Computed values

DFT (r2SCAN) gives RbCd₂BO₃BrCl (R3) a volumetric mass density of 3.384 g cm⁻³, an average nearest-neighbor distance of 2.024 Å, a lattice constant a of 5.258 Å, a c of 29.78 Å, an average Br nearest-neighbor distance of 2.574 Å and an average Cl nearest-neighbor distance of 2.470 Å.
DFT (r2SCAN) predicts that Al3InSi2O10 (Pnn2) has a volumetric mass density of 3.699 g cm⁻³, an average nearest-neighbor distance of 1.717 Å, a lattice constant a of 7.908 Å, a unit-cell edge length b of 8.030 Å, a c of 5.825 Å and a mean In-site bond distance (CN = 6) of 2.118 Å.
hybrid DFT (HSE06) predicts that Ba₃SnTi₂O₉ (P3̄m1) has a volumetric mass density of 6.544 g cm⁻³, an average nearest-neighbor distance of 2.153 Å, a lattice constant a of 5.690 Å, a c of 6.972 Å and a mean Sn-site bond distance (CN = 6) of 2.069 Å.
DFT (r2SCAN) predicts that ZrNb2Pd3Zn6 (Imm2) has a volumetric mass density of 8.880 g cm⁻³, an average nearest-neighbor distance of 2.686 Å, a lattice constant a of 4.439 Å, a unit-cell edge length b of 13.31 Å, a c of 6.257 Å and a mean Nb-site bond distance (CN = 8) of 2.688 Å.
DFT (r2SCAN) gives BaHfSiO₅ (C2/c) a volumetric mass density of 6.189 g cm⁻³, an average nearest-neighbor distance of 1.842 Å, a lattice constant a of 7.037 Å, a unit-cell edge length b of 9.383 Å, a c of 7.548 Å and an angle between the a and c axes of the conventional cell of 114.1 degrees.
DFT (r2SCAN) predicts that NbVRu₂ (P4/mmm) has a volumetric mass density of 9.826 g cm⁻³, an average nearest-neighbor distance of 2.672 Å, a lattice constant a of 4.238 Å, a c of 3.255 Å and a mean Nb-site bond distance (CN = 8) of 2.672 Å.
DFT (r2SCAN) predicts that Zr4AuGe (I422) has a volumetric mass density of 8.489 g cm⁻³, an average nearest-neighbor distance of 2.849 Å, a lattice constant a of 6.681 Å, a c of 5.561 Å and a mean Au-site bond distance (CN = 10) of 2.863 Å.
DFT (r2SCAN) gives RbCd₂BO₃Cl₂ (R32) a volumetric mass density of 3.184 g cm⁻³, an average nearest-neighbor distance of 2.011 Å, a lattice constant a of 5.247 Å, a c of 28.88 Å and an average Cl nearest-neighbor distance of 2.456 Å.
hybrid DFT (HSE06) gives MgCd2Se2Te (Imm2) a volumetric mass density of 4.893 g cm⁻³, an average nearest-neighbor distance of 2.639 Å, a lattice constant a of 4.414 Å, a unit-cell edge length b of 13.20 Å, a c of 6.231 Å and a mean Cd-site bond distance (CN = 4) of 2.712 Å.
DFT (r2SCAN) gives Au₆LiAgZn₄ (I4/mmm) a volumetric mass density of 13.52 g cm⁻³, an average nearest-neighbor distance of 2.714 Å, a mean separation ⟨d⟩ between silver and its 12 closest neighbors of 2.923 Å and a mean separation ⟨d⟩ between lithium and its 12 closest neighbors of 2.923 Å.
hybrid DFT (HSE06) gives LaYCu₂O₄ (P3̄m1) (1:1 superlattice) a volumetric mass density of 5.197 g cm⁻³, an average nearest-neighbor distance of 1.955 Å, a lattice constant a of 3.680 Å, a c of 11.41 Å, a mean separation ⟨d⟩ between yttrium and its 6 closest neighbors of 2.331 Å and a mean separation ⟨d⟩ between lanthanum and its 6 closest neighbors of 2.397 Å.
DFT (r2SCAN) predicts that In₄NSb₃ (P3m1) has a volumetric mass density of 5.803 g cm⁻³, an average nearest-neighbor distance of 2.585 Å, a lattice constant a of 4.371 Å, a c of 14.50 Å and a mean N-site bond distance (CN = 4) of 2.456 Å.
DFT (PBEsol) gives LiAgPtSn (F-43m) a volumetric mass density of 10.89 g cm⁻³, an average nearest-neighbor distance of 2.768 Å, a lattice constant a of 6.393 Å and a mean Ag-site bond distance (CN = 8) of 2.768 Å.
DFT (r2SCAN) gives SrPdBr6 (R-3m) a volumetric mass density of 4.070 g cm⁻³, an average nearest-neighbor distance of 2.572 Å, a lattice constant a of 11.25 Å, a c of 7.516 Å and an average Br-site bond length (first coordination sphere) of 2.498 Å.
DFT (r2SCAN) gives GaAl₅N₅Sb (P3m1) a volumetric mass density of 4.157 g cm⁻³, an average nearest-neighbor distance of 1.959 Å, a lattice constant a of 3.105 Å, a c of 18.96 Å and a mean N-site bond distance (CN = 4) of 1.901 Å.
DFT (r2SCAN) gives Ba₂MgS₂Cl₂ (I4/mmm) a volumetric mass density of 3.689 g cm⁻³, an average nearest-neighbor distance of 2.774 Å, a lattice constant a of 4.949 Å, a c of 15.95 Å and an average Cl nearest-neighbor distance of 2.846 Å.
DFT (r2SCAN) gives Pt2CuIn (Fm-3m) a volumetric mass density of 15.22 g cm⁻³, an average nearest-neighbor distance of 2.721 Å, a lattice constant a of 6.284 Å and a shortest Pt nearest-neighbor distance of 2.721 Å.
hybrid DFT (HSE06) gives PbZn₅S₄Te₂ (Cm) a volumetric mass density of 5.105 g cm⁻³, an average nearest-neighbor distance of 2.453 Å, a lattice constant a of 15.44 Å, a unit-cell edge length b of 4.094 Å, a c of 9.999 Å and an angle between the a and c axes of the conventional cell of 109.1 degrees.
DFT (r2SCAN) predicts that RbMg4P2Sb (P4/mmm) has a volumetric mass density of 2.831 g cm⁻³, an average nearest-neighbor distance of 2.762 Å, a lattice constant a of 4.470 Å, a c of 10.76 Å and a mean Sb-site bond distance (CN = 8) of 2.912 Å.
DFT (r2SCAN) gives LaZrN₂ (R3̄m) a volumetric mass density of 7.331 g cm⁻³, an average nearest-neighbor distance of 2.377 Å, a lattice constant a of 3.384 Å, a c of 17.69 Å and a mean La-site bond distance (CN = 6) of 2.616 Å.
DFT (r2SCAN) gives Ge4S2SeTe (C2/m) a volumetric mass density of 5.297 g cm⁻³, an average nearest-neighbor distance of 2.725 Å, a lattice constant a of 13.14 Å, a unit-cell edge length b of 3.967 Å, a c of 6.845 Å and an angle between the a and c axes of the conventional cell of 99.63 degrees.
DFT (r2SCAN) predicts that ZnCdTe₂ (P4̄m2) has a volumetric mass density of 5.655 g cm⁻³, an average nearest-neighbor distance of 2.708 Å, a mean separation ⟨d⟩ between cadmium and its 4 closest neighbors of 2.821 Å and a mean separation ⟨d⟩ between zinc and its 4 closest neighbors of 2.670 Å.
DFT (r2SCAN) predicts that cadmium monoxide (CdO) (P6₃/m) has a volumetric mass density of 5.423 g cm⁻³, an average nearest-neighbor distance of 2.124 Å, a lattice constant a of 8.585 Å, a c of 3.697 Å and a mean Cd-site bond distance (CN = 4) of 2.200 Å. In the lab, CdO (Fm-3m) shows a density of 8 g/cm³.
hybrid DFT (HSE06) predicts that YInSi₂O₇ (C2) has a volumetric mass density of 4.511 g cm⁻³, an average nearest-neighbor distance of 1.728 Å, a lattice constant a of 6.751 Å, a unit-cell edge length b of 8.787 Å, a c of 4.714 Å and an angle between the a and c axes of the conventional cell of 101.8 degrees.